Relaxed structures from a DFT study of an adatom of Pd on free-standing monolayer GaS

They can include metastable forms and reference structures, such as a clean host or a free molecule. Learned potentials proposed many of the starting structures, and made any amorphous part.

A slab (Ga72PdS72), relaxed in HSE06:
145
Lattice="21.5908 0 0 -10.7954 18.6982 0 0 0 21" pbc="T T F"
S 7.202 2.074 7.725
S 10.799 2.072 7.732
S 1.809 5.2 7.742
S 5.407 5.199 7.728
S 9.007 5.196 7.732
S 12.605 5.196 7.75
S 0.001 8.317 7.736
S 3.606 8.318 7.728
S 7.206 8.317 7.727
S 10.802 8.314 7.739
S -5.4 11.422 7.748
S -1.804 11.424 7.744
S 1.798 11.432 7.728
S 5.404 11.436 7.735
S 9.001 11.434 7.744
S 12.594 11.429 7.75
S -3.605 14.542 7.744
S -0.001 14.545 7.745
S 3.596 14.549 7.742
S -1.8 17.658 7.744
S 0.009 2.077 7.813
S 3.605 2.076 7.751
S 14.415 2.08 7.833
S -1.795 5.195 7.797
S 16.198 5.167 7.817
S -3.6 8.301 7.76
S 14.399 8.301 7.761
S -7.204 14.544 7.752
S 7.202 14.554 7.762
S 10.784 14.557 7.77
S -9.009 17.662 7.777
S -5.406 17.66 7.751
S 1.807 17.663 7.764
S 5.416 17.676 7.846
S 17.991 2.074 7.857
S 8.964 17.686 7.866
Ga 3.597 0 8.827
Ga 7.196 0.002 8.804
Ga 10.794 0.001 8.814
Ga -1.792 3.12 8.843
Ga 1.829 3.134 8.823
Ga 5.416 3.122 8.796
Ga 9.001 3.116 8.793
Ga 12.575 3.123 8.823
Ga 3.615 6.244 8.797
Ga 7.208 6.24 8.792
Ga 10.802 6.236 8.806
Ga 14.39 6.23 8.844
Ga 0.025 6.252 8.816
Ga -5.399 9.349 8.823
Ga -1.798 9.349 8.813
Ga 12.596 9.35 8.814
Ga 1.807 9.357 8.794
Ga 5.408 9.356 8.793
Ga 9.002 9.354 8.802
Ga -7.198 12.464 8.815
Ga -3.602 12.465 8.81
Ga 0 12.465 8.803
Ga 3.598 12.467 8.798
Ga 7.201 12.471 8.813
Ga 10.795 12.47 8.819
Ga -5.402 15.58 8.814
Ga -1.803 15.58 8.808
Ga 1.798 15.581 8.818
Ga 5.394 15.562 8.838
Ga 12.592 15.577 8.833
Ga 16.198 3.113 8.939
Ga 17.986 6.239 8.852
Ga 8.988 15.576 8.867
Ga -10.789 18.691 8.878
Ga 3.587 18.69 8.88
Ga 17.975 0.019 8.983
Ga 3.606 0 11.289
Ga 7.195 0.001 11.266
Ga 5.438 3.125 11.256
Ga 8.99 3.117 11.255
Ga 12.532 3.121 11.275
Ga -1.657 3.218 11.298
Ga 1.915 3.185 11.282
Ga 7.21 6.243 11.253
Ga 10.798 6.239 11.268
Ga 14.388 6.234 11.306
Ga -3.602 6.256 11.308
Ga 0.043 6.294 11.272
Ga 3.63 6.259 11.26
Ga -5.4 9.354 11.284
Ga -1.797 9.358 11.276
Ga 1.813 9.366 11.255
Ga 5.411 9.357 11.254
Ga 9.002 9.352 11.263
Ga 12.595 9.351 11.276
Ga -7.195 12.46 11.277
Ga -3.603 12.466 11.272
Ga -0.003 12.463 11.264
Ga 3.589 12.451 11.259
Ga 7.2 12.462 11.276
Ga 10.797 12.463 11.282
Ga 5.364 15.519 11.291
Ga -5.399 15.577 11.276
Ga -1.808 15.577 11.269
Ga 1.785 15.569 11.282
Ga 8.988 15.567 11.327
Ga 12.603 15.562 11.294
Ga -10.765 18.676 11.332
Ga -0.018 18.695 11.278
Ga 3.562 18.675 11.337
Ga 16.158 3.106 11.412
Ga 17.903 0.02 11.462
S 3.667 2.09 12.346
S 7.209 2.078 12.333
S 10.752 2.073 12.347
S 5.418 5.204 12.322
S 8.997 5.196 12.322
S 3.614 8.329 12.324
S 7.203 8.314 12.325
S 10.794 8.313 12.336
S 0.023 8.352 12.344
S -5.397 11.429 12.346
S -1.801 11.432 12.336
S 1.796 11.424 12.332
S 5.395 11.423 12.327
S 8.998 11.42 12.34
S 12.597 11.424 12.343
S -3.602 14.54 12.34
S -0.017 14.532 12.337
S -5.39 17.657 12.34
S -1.815 17.652 12.336
S 0.233 2.036 12.416
S 14.276 2.078 12.362
S 1.836 5.243 12.353
S 12.577 5.198 12.352
S 16.192 5.227 12.397
S -1.75 5.293 12.357
S -3.596 8.335 12.358
S 14.39 8.32 12.352
S -7.186 14.528 12.35
S 3.563 14.497 12.352
S 7.184 14.517 12.37
S 10.804 14.527 12.366
S 5.311 17.539 12.392
S -8.961 17.625 12.372
S 1.75 17.635 12.367
S 9.001 17.648 12.391
S 17.47 1.841 12.813
Pd 19.657 2.014 13.275

A slab (Ga72PdS72, charge -1, net moment 1 μB), relaxed in r2SCAN+rVV10:
145
Lattice="21.4627 0 0 -10.7314 18.5873 0 0 0 21" pbc="T T F"
S 7.155 2.06 7.918
S 10.739 2.062 7.926
S -1.798 5.242 7.861
S 5.361 5.163 7.918
S 8.946 5.162 7.923
S 12.531 5.165 7.934
S -3.586 8.278 7.94
S 0.003 8.287 7.929
S 3.575 8.26 7.922
S 7.155 8.263 7.919
S 10.733 8.262 7.925
S 14.312 8.256 7.943
S -5.37 11.37 7.93
S -1.789 11.375 7.932
S 1.793 11.375 7.921
S 5.369 11.367 7.934
S 8.943 11.364 7.94
S 12.517 11.365 7.936
S -7.162 14.468 7.945
S -3.581 14.468 7.94
S 0.008 14.471 7.941
S 3.589 14.475 7.946
S -1.784 17.56 7.942
S 0.026 2.031 7.953
S 3.563 2.063 7.994
S 14.331 2.063 8.009
S 17.894 2.052 8.002
S 1.779 5.146 7.967
S 16.11 5.14 8.024
S 7.167 14.471 7.97
S 10.717 14.47 7.97
S -8.976 17.566 8.039
S -5.378 17.56 7.951
S 1.81 17.563 7.963
S 5.412 17.583 8.085
S 8.932 17.588 8.145
Ga -1.745 3.175 8.948
Ga 7.152 0.004 9.011
Ga 10.742 0.005 9.019
Ga 5.377 3.102 9.006
Ga 8.946 3.091 8.994
Ga 12.52 3.101 9.022
Ga -3.561 6.207 9.049
Ga -0.018 6.211 8.999
Ga 3.575 6.194 9.007
Ga 7.151 6.193 8.991
Ga 10.738 6.193 8.999
Ga 14.309 6.192 9.041
Ga -5.368 9.305 9.012
Ga -1.795 9.306 9.008
Ga 1.794 9.309 8.997
Ga 5.364 9.293 8.994
Ga 8.943 9.292 8.999
Ga 12.521 9.293 9.004
Ga -7.157 12.399 9.009
Ga -3.581 12.4 9.007
Ga 0.005 12.402 9.004
Ga 3.579 12.404 9.006
Ga 7.156 12.398 9.021
Ga 10.73 12.396 9.021
Ga -5.372 15.496 9.022
Ga -1.786 15.496 9.012
Ga 1.799 15.5 9.028
Ga 14.31 0.008 9.096
Ga 1.758 3.088 9.078
Ga 16.139 3.081 9.138
Ga 5.376 15.479 9.064
Ga 8.941 15.477 9.105
Ga 12.513 15.478 9.053
Ga -7.156 18.583 9.067
Ga 0.005 0.043 9.185
Ga 17.891 0.072 9.235
Ga 19.177 3.481 11.271
Ga 5.394 3.099 11.435
Ga 8.941 3.091 11.43
Ga -0.01 6.226 11.437
Ga 3.572 6.193 11.442
Ga 7.149 6.193 11.428
Ga 10.732 6.194 11.436
Ga -5.376 9.32 11.448
Ga -1.792 9.316 11.446
Ga 1.793 9.309 11.431
Ga 5.362 9.285 11.431
Ga 8.941 9.285 11.435
Ga 12.518 9.291 11.44
Ga -7.15 12.388 11.445
Ga -3.579 12.4 11.444
Ga 0.003 12.4 11.44
Ga 3.567 12.383 11.442
Ga -1.787 15.493 11.448
Ga 7.157 0.002 11.45
Ga 10.734 0.002 11.458
Ga 14.303 0.01 11.529
Ga 1.751 3.082 11.52
Ga 12.495 3.097 11.451
Ga 14.299 6.2 11.475
Ga -3.588 6.265 11.49
Ga 7.15 12.376 11.459
Ga 10.734 12.377 11.459
Ga 5.347 15.436 11.49
Ga 8.943 15.435 11.536
Ga 12.536 15.445 11.483
Ga -5.364 15.489 11.461
Ga 1.79 15.492 11.467
Ga -7.147 18.575 11.501
Ga 0.033 0.049 11.635
Ga 16.217 3.115 11.582
Ga 17.867 0.076 11.699
S 3.641 2.081 12.514
S 7.17 2.067 12.521
S 10.703 2.068 12.525
S 14.23 2.093 12.537
S 1.782 5.194 12.518
S 5.37 5.168 12.511
S 8.936 5.163 12.499
S 12.499 5.169 12.53
S -3.592 8.348 12.546
S 0.013 8.304 12.507
S 3.576 8.264 12.507
S 7.151 8.255 12.505
S 10.726 8.258 12.511
S 14.3 8.282 12.526
S 5.354 11.339 12.514
S 8.942 11.336 12.522
S 12.527 11.346 12.52
S -5.366 11.376 12.525
S -1.785 11.382 12.516
S 1.784 11.36 12.518
S -7.128 14.425 12.543
S 3.546 14.414 12.548
S -3.571 14.458 12.523
S -0.007 14.456 12.523
S -5.338 17.545 12.544
S -1.79 17.553 12.521
S 16.085 5.233 12.574
S -1.782 5.334 12.593
S 7.135 14.402 12.579
S 10.755 14.404 12.575
S 5.307 17.447 12.579
S -8.881 17.462 12.573
S 1.761 17.543 12.557
S 8.962 17.469 12.627
S 0.405 1.904 12.934
Pd 19.589 1.869 12.924
S 17.335 1.828 13.139

A slab (Ga72PdS72, charge -1, net moment 1 μB), relaxed in r2SCAN+rVV10:
145
Lattice="21.4627 0 0 -10.7314 18.5873 0 0 0 21" pbc="T T F"
S -0.005 2.142 7.863
S 7.153 2.064 7.92
S 10.738 2.062 7.924
S 14.323 2.066 7.933
S -1.792 5.18 7.939
S 1.796 5.186 7.93
S 5.368 5.16 7.924
S 8.947 5.162 7.92
S 12.525 5.162 7.924
S 16.105 5.156 7.941
S -3.577 8.271 7.929
S 0.004 8.276 7.931
S 3.586 8.275 7.922
S 7.162 8.267 7.935
S 10.735 8.263 7.939
S 14.31 8.265 7.936
S -5.369 11.369 7.944
S -1.788 11.369 7.94
S 1.801 11.371 7.941
S 5.382 11.375 7.946
S 0.008 14.461 7.942
S -1.784 17.548 7.92
S 1.799 17.549 7.925
S 3.572 2.046 7.971
S 17.902 2.042 8.02
S 8.961 11.37 7.97
S 12.51 11.371 7.97
S -7.184 14.468 8.042
S -3.586 14.461 7.953
S 3.602 14.463 7.961
S -8.912 17.52 7.957
S 5.391 17.549 8.005
S 8.953 17.538 7.996
S -5.376 17.552 7.996
S 7.206 14.483 8.084
S 10.724 14.489 8.142
Ga 0.043 0.072 8.947
Ga 7.17 0.002 9.009
Ga 14.312 0.001 9.02
Ga -1.77 3.109 9.047
Ga 1.775 3.112 9.002
Ga 5.367 3.094 9.01
Ga 8.943 3.094 8.993
Ga 12.531 3.093 8.999
Ga 16.101 3.093 9.039
Ga -3.576 6.206 9.011
Ga -0.001 6.208 9.007
Ga 3.586 6.209 8.998
Ga 7.157 6.193 8.996
Ga 10.736 6.192 8.999
Ga 14.313 6.193 9.003
Ga -5.364 9.3 9.008
Ga -1.788 9.301 9.007
Ga 1.798 9.302 9.004
Ga 5.372 9.303 9.006
Ga 8.949 9.297 9.021
Ga 12.522 9.296 9.02
Ga -3.579 12.396 9.022
Ga 0.007 12.396 9.012
Ga 3.592 12.4 9.028
Ga -1.787 15.492 9.012
Ga 1.803 15.493 9.018
Ga 0.008 18.578 8.995
Ga 7.169 12.38 9.062
Ga 10.734 12.378 9.103
Ga 14.306 12.378 9.054
Ga -5.363 15.484 9.07
Ga 5.371 15.494 9.093
Ga -7.179 18.576 9.082
Ga 7.199 18.568 9.132
Ga -8.936 15.531 9.187
Ga 8.953 15.56 9.234
Ga 20.959 0.379 11.269
Ga 7.188 0 11.437
Ga 1.781 3.129 11.44
Ga 5.365 3.094 11.445
Ga 8.941 3.093 11.43
Ga 12.525 3.094 11.436
Ga -3.583 6.221 11.447
Ga 0.001 6.22 11.446
Ga 3.586 6.21 11.432
Ga 7.155 6.186 11.432
Ga 10.734 6.184 11.435
Ga 14.311 6.191 11.439
Ga -5.357 9.288 11.444
Ga -1.786 9.3 11.444
Ga 1.796 9.301 11.441
Ga 5.36 9.283 11.443
Ga 0.006 12.393 11.448
Ga 0.005 18.578 11.431
Ga 3.559 18.585 11.448
Ga 16.092 3.1 11.473
Ga -1.796 3.169 11.489
Ga 8.944 9.276 11.459
Ga 12.527 9.276 11.457
Ga 7.14 12.336 11.488
Ga 10.737 12.336 11.535
Ga 14.329 12.344 11.483
Ga -3.571 12.389 11.461
Ga 3.583 12.393 11.467
Ga -5.355 15.475 11.504
Ga -1.782 15.489 11.451
Ga 1.796 15.49 11.457
Ga 5.365 15.497 11.527
Ga -7.183 18.57 11.526
Ga 18.018 0.018 11.576
Ga -8.906 15.536 11.637
Ga 8.929 15.562 11.7
S 3.573 2.097 12.521
S 7.163 2.068 12.514
S 10.73 2.063 12.499
S 14.292 2.069 12.529
S 1.805 5.206 12.508
S 5.369 5.166 12.509
S 8.945 5.156 12.506
S 12.52 5.158 12.51
S 16.093 5.182 12.524
S -1.8 5.25 12.545
S 7.148 8.24 12.514
S 10.735 8.235 12.522
S 14.32 8.247 12.519
S -3.573 8.276 12.524
S 0.008 8.284 12.517
S 3.577 8.261 12.518
S -5.334 11.324 12.543
S 5.34 11.314 12.547
S -1.777 11.359 12.523
S 1.788 11.357 12.523
S -3.545 14.445 12.545
S 0.004 14.454 12.521
S -5.294 17.568 12.519
S -1.767 17.554 12.521
S 1.768 17.555 12.525
S 5.297 17.582 12.532
S 17.879 2.134 12.571
S 0.008 2.234 12.59
S 8.929 11.302 12.577
S 12.547 11.303 12.573
S 7.099 14.347 12.577
S -7.089 14.359 12.574
S 3.554 14.444 12.556
S 10.754 14.367 12.628
S -8.529 17.39 12.936
Pd 10.657 17.369 12.931
S 8.404 17.315 13.137

A slab (Ga72PdS72, charge -1, net moment 1 μB), relaxed in HSE06:
145
Lattice="21.5908 0 0 -10.7954 18.6982 0 0 0 21" pbc="T T F"
S 7.198 2.072 7.929
S 10.804 2.073 7.936
S 5.393 5.192 7.93
S 8.999 5.19 7.933
S 12.606 5.192 7.945
S -1.807 5.268 7.876
S -3.607 8.325 7.945
S 0.003 8.333 7.934
S 3.597 8.306 7.93
S 7.198 8.309 7.927
S 10.797 8.308 7.932
S 14.397 8.302 7.949
S -5.402 11.436 7.933
S -1.8 11.441 7.935
S 1.803 11.44 7.925
S 5.402 11.431 7.939
S 8.996 11.428 7.944
S 12.591 11.43 7.942
S -7.204 14.552 7.948
S -3.603 14.553 7.944
S 0.007 14.555 7.944
S 3.608 14.557 7.949
S -1.796 17.663 7.947
S 0.029 2.044 7.961
S 3.583 2.076 8.005
S 14.418 2.074 8.013
S 18 2.064 8.005
S 1.791 5.173 7.98
S 16.204 5.169 8.025
S 7.209 14.554 7.973
S 10.782 14.554 7.973
S -9.028 17.67 8.043
S -5.41 17.664 7.958
S 1.819 17.666 7.967
S 5.442 17.685 8.082
S 8.987 17.693 8.142
Ga 7.194 0.002 9.011
Ga 10.805 0.003 9.016
Ga 5.408 3.118 9.01
Ga 9.001 3.108 8.995
Ga 12.599 3.115 9.023
Ga -1.758 3.187 8.952
Ga -3.586 6.24 9.046
Ga -0.015 6.248 9.001
Ga 3.596 6.228 9.01
Ga 7.194 6.228 8.993
Ga 10.803 6.227 9
Ga 14.395 6.227 9.039
Ga 5.397 9.346 8.994
Ga 8.997 9.345 8.998
Ga 12.596 9.346 9.002
Ga -5.4 9.359 9.008
Ga -1.805 9.359 9.003
Ga 1.804 9.362 8.994
Ga -7.199 12.471 9.004
Ga -3.603 12.472 9.002
Ga 0.004 12.473 8.999
Ga 3.6 12.474 9.001
Ga 7.199 12.469 9.017
Ga 10.793 12.468 9.017
Ga -5.404 15.586 9.018
Ga -1.798 15.587 9.008
Ga 1.808 15.59 9.023
Ga 12.589 15.569 9.048
Ga 14.396 0.006 9.089
Ga 1.768 3.103 9.087
Ga 16.239 3.099 9.135
Ga 5.406 15.57 9.056
Ga 8.995 15.57 9.096
Ga -7.199 18.693 9.067
Ga 0.005 0.042 9.181
Ga 17.996 0.067 9.222
Ga 19.299 3.494 11.3
Ga 7.199 -0.001 11.473
Ga 10.796 -0.001 11.479
Ga 14.384 0.004 11.547
Ga 5.425 3.114 11.463
Ga 8.997 3.107 11.456
Ga 12.578 3.109 11.477
Ga 3.594 6.228 11.469
Ga 7.192 6.228 11.454
Ga 10.797 6.227 11.461
Ga 14.386 6.235 11.498
Ga -3.611 6.3 11.508
Ga -0.008 6.272 11.462
Ga 5.395 9.339 11.454
Ga 8.995 9.338 11.458
Ga 12.593 9.345 11.463
Ga -5.408 9.376 11.468
Ga -1.803 9.373 11.466
Ga 1.804 9.366 11.452
Ga 7.194 12.45 11.479
Ga -7.193 12.46 11.464
Ga -3.601 12.472 11.464
Ga 0.002 12.472 11.46
Ga 3.588 12.454 11.461
Ga 10.796 12.451 11.478
Ga 5.376 15.525 11.506
Ga 12.611 15.535 11.502
Ga -5.396 15.578 11.481
Ga -1.799 15.583 11.468
Ga 1.798 15.581 11.486
Ga -7.189 18.683 11.525
Ga 1.762 3.097 11.557
Ga 16.309 3.131 11.6
Ga 8.996 15.536 11.552
Ga 0.039 0.047 11.656
Ga 17.955 0.056 11.711
S 3.665 2.088 12.535
S 7.215 2.076 12.537
S 10.771 2.076 12.54
S 1.791 5.226 12.537
S 5.403 5.197 12.529
S 8.991 5.191 12.516
S 12.575 5.196 12.545
S 3.598 8.314 12.522
S 7.195 8.303 12.521
S 10.791 8.306 12.525
S 14.386 8.331 12.539
S 0.014 8.361 12.522
S -5.399 11.443 12.537
S -1.797 11.45 12.528
S 1.795 11.429 12.53
S 5.387 11.407 12.526
S 8.995 11.403 12.535
S 12.6 11.415 12.532
S -3.592 14.542 12.535
S -0.007 14.54 12.535
S -1.801 17.655 12.535
S 14.324 2.095 12.557
S 16.184 5.259 12.588
S -1.792 5.381 12.602
S -3.616 8.398 12.556
S -7.171 14.509 12.555
S 3.567 14.497 12.558
S 7.179 14.49 12.586
S 10.815 14.493 12.583
S 5.329 17.544 12.593
S -8.934 17.561 12.586
S -5.37 17.646 12.558
S 1.768 17.643 12.568
S 9.009 17.586 12.626
S 0.41 1.899 12.957
S 17.474 1.827 13.124
Pd 19.729 1.978 13.051

A slab (Ga72PdS72, charge -2), relaxed in r2SCAN+rVV10:
145
Lattice="21.4627 0 0 -10.7314 18.5873 0 0 0 21" pbc="T T F"
S -1.797 5.239 7.836
S 0.057 2.017 7.856
S 14.297 2.038 7.93
S 3.571 2.061 7.939
S 7.154 2.057 7.873
S 10.736 2.059 7.905
S 1.779 5.149 7.922
S 12.541 5.147 7.923
S 5.367 5.162 7.869
S 8.954 5.157 7.883
S 14.317 8.247 7.92
S -3.583 8.268 7.915
S 0.003 8.293 7.883
S 3.578 8.261 7.869
S 7.161 8.26 7.872
S 10.741 8.252 7.889
S -5.372 11.363 7.897
S -1.794 11.373 7.889
S 1.793 11.38 7.869
S 5.371 11.367 7.884
S 8.945 11.36 7.896
S 12.517 11.358 7.898
S -7.167 14.464 7.903
S -3.588 14.465 7.897
S 0 14.469 7.891
S 3.586 14.479 7.895
S 7.165 14.474 7.924
S 10.715 14.468 7.925
S -5.383 17.556 7.905
S -1.79 17.558 7.901
S 1.804 17.56 7.934
S 17.913 2.069 8.004
S 16.119 5.137 7.989
S -8.983 17.563 8.003
S 5.405 17.596 8.067
S 8.921 17.593 8.113
Ga 7.158 6.188 8.946
Ga 1.794 9.312 8.945
Ga 5.367 9.292 8.943
Ga 7.147 0.001 8.968
Ga 10.739 0.001 8.992
Ga 1.752 3.077 9.019
Ga 5.377 3.098 8.959
Ga 8.944 3.085 8.959
Ga 12.535 3.075 9.025
Ga -1.673 3.159 8.961
Ga -3.559 6.181 9.045
Ga -0.026 6.213 8.96
Ga 3.575 6.192 8.955
Ga 10.751 6.179 8.97
Ga 14.331 6.172 9.02
Ga -5.361 9.294 8.986
Ga -1.797 9.302 8.97
Ga 8.951 9.286 8.956
Ga 12.528 9.284 8.972
Ga -7.158 12.396 8.971
Ga -3.584 12.397 8.967
Ga 0.001 12.402 8.954
Ga 3.579 12.411 8.953
Ga 7.157 12.402 8.973
Ga 10.731 12.396 8.978
Ga -5.378 15.494 8.979
Ga -1.791 15.495 8.968
Ga 1.794 15.498 8.985
Ga 5.372 15.49 9.021
Ga 12.507 15.477 9.014
Ga -7.162 18.585 9.02
Ga 14.299 0.021 9.093
Ga -0.007 0.065 9.139
Ga 16.073 3.05 9.132
Ga 8.938 15.485 9.063
Ga 17.886 0.101 9.224
Ga 19.147 3.523 11.234
Ga 7.145 0 11.407
Ga 10.729 -0.001 11.432
Ga 5.381 3.096 11.387
Ga 8.935 3.081 11.393
Ga -0.004 6.244 11.397
Ga 3.576 6.193 11.388
Ga 7.156 6.187 11.382
Ga 10.75 6.173 11.406
Ga -5.37 9.318 11.422
Ga -1.786 9.329 11.409
Ga 1.798 9.318 11.378
Ga 5.366 9.284 11.379
Ga 8.949 9.277 11.391
Ga 12.526 9.283 11.407
Ga -7.155 12.392 11.407
Ga -3.583 12.401 11.404
Ga 0.002 12.405 11.39
Ga 3.567 12.388 11.389
Ga 7.15 12.378 11.41
Ga 10.735 12.375 11.415
Ga 5.335 15.442 11.444
Ga -5.375 15.491 11.417
Ga -1.795 15.492 11.404
Ga 1.781 15.492 11.422
Ga 12.522 15.454 11.442
Ga 14.288 0.069 11.537
Ga 12.556 3.037 11.464
Ga 1.722 3.082 11.466
Ga 16.689 3.28 11.471
Ga 14.324 6.169 11.455
Ga -3.569 6.283 11.494
Ga 8.937 15.437 11.493
Ga -7.166 18.58 11.453
Ga -0.014 0.09 11.597
Ga 17.845 0.09 11.693
S 3.625 2.085 12.461
S 7.15 2.064 12.476
S 10.675 2.061 12.489
S 1.793 5.199 12.461
S 5.372 5.168 12.46
S 8.936 5.158 12.459
S 12.507 5.154 12.497
S 0.028 8.329 12.465
S 3.581 8.267 12.453
S 7.153 8.253 12.456
S 10.729 8.251 12.472
S 14.303 8.279 12.491
S -3.576 8.39 12.533
S 5.354 11.337 12.46
S 8.941 11.332 12.474
S 12.525 11.345 12.481
S -5.372 11.385 12.487
S -1.782 11.396 12.473
S 1.787 11.367 12.465
S -7.138 14.431 12.501
S 3.538 14.406 12.501
S 7.129 14.396 12.53
S 10.75 14.399 12.532
S -3.581 14.46 12.479
S -0.017 14.451 12.477
S 5.287 17.43 12.539
S -8.906 17.476 12.516
S -5.355 17.546 12.498
S -1.81 17.547 12.481
S 1.74 17.517 12.517
S 14.201 2.053 12.6
S 16.108 5.267 12.582
S -1.739 5.365 12.572
S 8.955 17.455 12.587
S 0.393 1.927 12.908
Pd 19.584 1.881 12.915
S 17.308 1.777 13.164

A slab (Ga72PdS72, charge +2), relaxed in HSE06:
145
Lattice="21.5908 0 0 -10.7954 18.6982 0 0 0 21" pbc="T T F"
S 0 2.161 7.379
S 10.795 14.494 7.447
S -1.806 5.226 7.508
S 1.806 5.226 7.508
S 5.399 5.191 7.53
S 8.997 5.186 7.542
S 12.594 5.186 7.542
S 16.192 5.191 7.53
S -3.599 8.317 7.53
S 0 8.331 7.523
S 3.599 8.317 7.53
S 7.191 8.299 7.528
S 10.795 8.294 7.523
S 14.399 8.299 7.528
S -5.389 11.422 7.529
S -1.798 11.436 7.537
S 1.798 11.436 7.537
S 5.389 11.422 7.529
S 8.987 11.4 7.507
S 12.604 11.4 7.506
S -7.176 14.522 7.506
S -3.59 14.547 7.541
S 3.59 14.547 7.541
S 7.176 14.522 7.506
S -8.981 17.633 7.455
S 8.981 17.633 7.455
S 3.603 2.073 7.609
S 7.205 2.077 7.554
S 10.795 2.074 7.559
S 14.386 2.077 7.554
S 17.987 2.073 7.608
S 0 14.554 7.558
S -5.396 17.663 7.635
S -1.798 17.663 7.561
S 1.798 17.663 7.561
S 5.396 17.663 7.634
Ga 0 0.07 8.336
Ga 9.006 15.53 8.491
Ga 12.585 15.53 8.491
Ga 7.237 0.023 8.642
Ga 10.795 0.005 8.632
Ga 14.354 0.023 8.642
Ga 5.439 3.145 8.62
Ga 9.007 3.125 8.622
Ga 12.584 3.125 8.622
Ga 16.152 3.145 8.62
Ga -1.77 3.165 8.55
Ga 1.769 3.165 8.551
Ga -3.609 6.249 8.595
Ga 3.609 6.249 8.595
Ga 7.202 6.231 8.603
Ga 10.795 6.227 8.605
Ga 14.389 6.231 8.603
Ga 0 6.263 8.579
Ga 5.399 9.344 8.598
Ga 8.996 9.323 8.588
Ga 12.595 9.323 8.588
Ga 16.191 9.344 8.598
Ga -1.801 9.359 8.598
Ga 1.801 9.359 8.598
Ga 7.195 12.434 8.581
Ga 10.795 12.413 8.553
Ga 14.396 12.434 8.581
Ga -3.595 12.461 8.605
Ga 0 12.468 8.612
Ga 3.595 12.461 8.605
Ga -5.387 15.538 8.612
Ga 5.387 15.538 8.612
Ga -1.797 15.583 8.627
Ga 1.796 15.583 8.627
Ga -7.241 18.674 8.564
Ga 7.24 18.674 8.563
Ga 0 0.178 10.754
Ga -1.786 3.177 11.015
Ga 1.785 3.177 11.015
Ga 0 6.264 11.044
Ga 7.199 12.433 11.046
Ga 10.795 12.384 11.02
Ga 14.391 12.433 11.046
Ga 9.015 15.463 10.951
Ga 12.576 15.462 10.951
Ga 3.64 0.042 11.102
Ga 7.241 0.028 11.102
Ga 10.795 0.006 11.099
Ga 14.35 0.028 11.102
Ga 17.951 0.043 11.101
Ga 9.009 3.13 11.087
Ga 12.582 3.13 11.087
Ga 5.448 3.161 11.078
Ga 16.143 3.161 11.078
Ga 7.203 6.238 11.069
Ga 10.795 6.232 11.069
Ga 14.387 6.238 11.069
Ga -3.609 6.252 11.059
Ga 3.609 6.252 11.059
Ga 5.402 9.347 11.061
Ga 8.996 9.323 11.052
Ga 12.595 9.323 11.052
Ga 16.189 9.347 11.061
Ga -1.801 9.359 11.061
Ga 1.801 9.359 11.061
Ga -3.598 12.462 11.069
Ga 0 12.466 11.074
Ga 3.598 12.463 11.069
Ga -5.396 15.55 11.069
Ga -1.8 15.582 11.09
Ga 1.8 15.582 11.09
Ga 5.396 15.55 11.069
S -9.181 17.635 11.946
S 9.181 17.634 11.946
S 0 2.071 12.068
S 3.582 2.11 12.081
S 18.009 2.109 12.082
S -1.795 5.207 12.115
S 1.795 5.207 12.115
S 8.997 5.203 12.146
S 12.594 5.202 12.146
S -3.599 8.317 12.13
S 0 8.319 12.127
S 3.599 8.317 12.13
S 7.197 8.311 12.133
S 10.795 8.308 12.131
S 14.393 8.311 12.133
S -5.406 11.429 12.13
S -1.803 11.43 12.138
S 1.803 11.43 12.138
S 5.406 11.43 12.13
S 8.999 11.409 12.115
S 12.592 11.409 12.115
S -7.235 14.544 12.103
S 0 14.543 12.15
S 7.235 14.544 12.103
S 10.795 14.498 12.075
S -5.41 17.658 12.113
S 5.41 17.658 12.114
S 7.201 2.093 12.168
S 10.795 2.083 12.161
S 14.39 2.093 12.168
S 5.396 5.212 12.15
S 16.195 5.212 12.15
S -3.61 14.542 12.152
S 3.61 14.542 12.152
S -1.797 17.658 12.174
S 1.797 17.658 12.174
Pd 10.796 17.547 13.621
